{"formula": "Ga₃PtNi₂", "sg": "P3̄m1", "case": "NM calculation", "xc": "r2SCAN", "shear modulus μ [GPa]": 25.6, "Young's modulus [GPa]": 73.2}
{"formula": "TcCs₂O₃F₃", "sg": "P6₃mc", "xc": "r2SCAN+rVV10", "enthalpy of formation [eV atom⁻¹]": -2.36}
{"formula": "orthorhombic inverse perovskite Ca₃SiO", "sg": "Pnma", "xc": "r2SCAN", "enthalpy of formation [eV atom⁻¹]": -1.64}
{"formula": "NiNdSb₂(1 0 1) surface", "sg": "P4/nmm", "xc": "r2SCAN", "adsorption energy E_ads of O at the r2SCAN level [eV]": -1.16}
{"formula": "CoAl", "sg": "P213", "case": "(221) surface", "xc": "r2SCAN", "surface energy σ [J m-2]": 2.29}
{"formula": "Be₃Ac₄O₉", "sg": "P2₁", "xc": "HSE06", "calculated minimum vertical gap between the valence and conduction bands [eV]": 5.04, "calculated band gap in the presence of spin-orbit coupling [eV]": 4.90}
{"formula": "BiLaSe₄", "sg": "P4/nmm", "xc": "r2SCAN+D4", "net magnetic moment μ [μB per atom]": 0.00}
{"formula": "ordered InSb₀.₅P₀.₅", "sg": "I4̄2d", "xc": "HSE06", "calculated band-gap energy [eV]": 0.76}
{"formula": "GaInTe₃(3 3 1̄) surface", "sg": "Cc", "xc": "r2SCAN+rVV10", "surface energy σ [J m-2]": 0.42}
{"formula": "Al₃Pm₈N₆", "sg": "P2₁/m", "xc": "r2SCAN", "remark": "4f moments left out", "net magnetic moment μ [μB per atom]": 0.00}
{"formula": "Nb₇Ba₂O₈F₂", "sg": "I4/mmm", "xc": "r2SCAN", "bulk modulus B0 [GPa]": 151}
{"formula": "CsTi3O6", "sg": "C2/m", "xc": "r2SCAN", "equilibrium crystal shape (ECS) elongation": 1.48, "flatness of the crystal's equilibrium form": 2.2, "relative area of the most exposed facet family in the Wulff construction [%]": 40, "mean specific surface energy of the Wulff polyhedron [J m-2]": 0.51, "ΔEf (5 nm particle) [eV atom⁻¹]": -3.051, "sphericity of the equilibrium crystal shape": 0.78}
{"formula": "zircon-type ScPO4", "sg": "I41/amd", "case": "(100) surface", "xc": "r2SCAN", "surface energy σ [J m-2]": 0.75}
{"formula": "ZnIr₂Ru₃Si₄", "sg": "P4/mmm", "xc": "r2SCAN", "net magnetic moment μ [μB per atom]": 0.00}
{"formula": "Sc2Rh", "sg": "I4/mmm", "xc": "r2SCAN", "ρ_calc [g cm⁻³]": 5.51, "cohesion energy [eV atom⁻¹]": 5.17, "total density of states (TDOS) at EF [per eV per atom]": 0.726}
{"formula": "SnCoW₂(0 0 1) surface", "sg": "P4/nmm", "xc": "r2SCAN", "work function [eV]": 4.92}
{"formula": "Ba₂CO₄", "sg": "Pnma", "xc": "HSE06", "calculated minimum vertical gap between the valence and conduction bands [eV]": 6.07}
{"formula": "ordered CdTe₀.₂₅Se₀.₂₅S₀.₅", "sg": "I4̄2m", "xc": "HSE06", "calculated band-gap energy [eV]": 1.59}
{"formula": "Ag₂₃PbCdO₃₂P₇(1 0 0) surface", "sg": "P1", "xc": "r2SCAN", "remark": "may be polar", "surface energy σ [J m-2]": 0.51}
{"formula": "MoTaN", "sg": "P4/nmm", "xc": "revTPSS", "enthalpy of formation [eV atom⁻¹]": -0.83}
{"formula": "NiO2", "sg": "R-3m", "xc": "r2SCAN+U+rVV10", "shear modulus μ [GPa]": 53, "Young's modulus [GPa]": 131}
{"formula": "Au₇Ir₃Zr₅", "sg": "Cmcm", "xc": "r2SCAN", "net magnetic moment μ [μB per atom]": 0.00}
{"formula": "Ga₅Ti₂Ge", "sg": "P4̄m2", "xc": "PBEsol", "net magnetic moment μ [μB per atom]": 0.00}
{"formula": "BaCN2", "sg": "I4/mcm", "xc": "G0W0 from r2SCAN", "calculated G0W0 band gap [eV]": 4.68}